Simulation summary

Within hybrid DFT (HSE06), Sr2HgSn in Fm-3m is found to have a calculated bandgap energy of 0.50 eV.
Os₂ReO₆ in P4₂/mnm, #136 was studied in DFT-PBEsol, where its calculated bandgap energy equals 0.00 eV.
Mg₃BePo₄ in I4̄2m, #121 was studied in HSEsol, where its calculated bandgap energy equals 1.81 eV.
Within DFT-PBE, CsTlSrTe₃ in Cmcm, #63 is found to have a calculated bandgap energy of 0.38 eV.
RbCoGe2O6 in Cmcm was studied in hybrid DFT (HSE06), where its calculated bandgap energy equals 4.94 eV.
Ba₂LuVO₆ in Fm3̄m, #225 was studied in hybrid DFT (HSE06), where its calculated bandgap energy equals 2.86 eV.
Within DFT (r2SCAN), LuPdB in P63/mmc is found to have a calculated bandgap energy of 0.00 eV.
Within hybrid DFT (HSE06), Ra₂AcSbO₆ in R3̄, #148 is found to have a calculated bandgap energy of 5.11 eV.
BaHfSe₃ in P6₃/mmc, #194 was studied in HSE06+D3, where its calculated bandgap energy equals 0.00 eV.
Within r2SCAN+U, Ba₂ScUO₆ in Fm3̄m, #225 is found to have a calculated bandgap energy of 2.80 eV.
Within DFT (r2SCAN), GdPtSi in P63/mmc is found to have a calculated bandgap energy of 0.00 eV.
Within DFT-PBE, Ga₅As₃Te₃ in P1, #1 is found to have a calculated bandgap energy of 0.54 eV.
Within hybrid DFT (HSE06), BaCoMnOS₂ in P2₁/m, #11 is found to have a calculated bandgap energy of 3.26 eV.
Within hybrid DFT (HSE06), ScHfBr₄F₂ in Cmmm, #65 is found to have a calculated bandgap energy of 0.83 eV.
CuTh₂Te₆ in Pm, #6 was studied in r2SCAN+rVV10, where its calculated bandgap energy equals 0.00 eV.
UON in P4₂/mmc, #131 was studied in hybrid DFT (HSE06), where its calculated bandgap energy equals 1.65 eV.
cadmium tellurite in R3̄, #148 was studied in hybrid DFT (HSE06), where its calculated bandgap energy equals 3.99 eV. In experiments on CdTeO3 (phase not stated), the band gap is 3.9 eV (direct).
K2Zn3Te4 in C222 was studied in HSEsol, where its calculated bandgap energy equals 2.17 eV.
Within hybrid DFT (HSE06), Ca₂InAl₃P₄ in P3m1, #156 is found to have a calculated bandgap energy of 0.75 eV.
Within hybrid DFT (HSE06), TlBiOF₂ in P4/nmm, #129 is found to have a calculated bandgap energy of 3.15 eV.
Within r2SCAN+rVV10, NaBaBi in P-62m is found to have a calculated bandgap energy of 0.89 eV.
La₄N₂S₃ in Pnnm, #58 was studied in hybrid DFT (HSE06), where its calculated bandgap energy equals 1.96 eV.
Within hybrid DFT (HSE06), CaMgBe₂Se₄ in I4̄, #82 is found to have a calculated bandgap energy of 3.40 eV.
LiMnP in P4222 was studied in r2SCAN+rVV10, where its calculated bandgap energy equals 1.04 eV.